Computed values

* tetragonal Ta2HfO6 (#136): DFT (r2SCAN) volume 12.1 Å³ per atom
* monoclinic ZrBe2Sr4Si3O14 (#8): DFT (r2SCAN) volume 13.2 Å³ per atom
* monoclinic Bi2Pb3Te6 (#12): r²SCAN+rVV10, harmonic lowest optical phonon at Γ (negative if imaginary) by r2SCAN 23 cm⁻¹, highest phonon at Γ without the LO shift by r2SCAN 118 cm⁻¹, lowest phonon among the waves that double the cell (negative if imaginary) by r2SCAN 20 cm⁻¹, top of the phonon spectrum by r2SCAN 130 cm⁻¹
* orthorhombic AlGaMg2Li4 (#35): phonons alone in r²SCAN, at 300 K mean free path of electrons at 300 K in r2SCAN 14.5 nm
* InGa2Al2Sb5 (C2): HSEsol calculated band gap 1.35 eV
* IrGe2 (Cmce): r²SCAN+rVV10 net magnetic moment 0.00 μB per atom
* monoclinic AlCo3Cu4O8 (#10): r²SCAN+U volume 9.9 Å³ per atom
* CdZnSbAs (P212121), start: r²SCAN, carriers: holes: G₀W₀@r²SCAN, with spin-orbit coupling where it matters, averaged at 300 K, over all directions mean hole mass by G0W0 0.24 mₑ
* DyCuCd (P-62m): DFT (r2SCAN) density 9.17 g/cm³, energy above competing phases -2 meV/atom, states at Fermi level 0.59 per eV per atom
* orthorhombic cobalt monogermanide (#62): DFT (r2SCAN) net magnetic moment 0.00 μB per atom
* monoclinic Ta2PbTlO5F3 (#14): DFT (r2SCAN) density 8.27 g/cm³, energy above competing phases 65 meV/atom, cohesive energy 5.83 eV/atom
* orthorhombic AgCu7 (#47): DFT (r2SCAN) bulk modulus 150 GPa
* monoclinic Ni4Se2O6ClF3 (#7): DFT (r2SCAN) shear modulus 46 GPa, Young's modulus 116 GPa
* Cu2Ta4O11 (C2/c): DFT (r2SCAN) density 8.18 g/cm³, energy above competing phases 34 meV/atom, cohesive energy 6.77 eV/atom
* monoclinic SnKRbSi3As6 (#15): DFT (r2SCAN) shear modulus 18 GPa, Young's modulus 47 GPa
* cubic Ti3MgN4 (#221): DFT (r2SCAN) width of the clear window above the lowest plasmon 0.00 eV, width of the hyperbolic range of photon energy 0.00 eV, chroma C* 19, lightness L* 50, redness a* -4, yellowness b* -19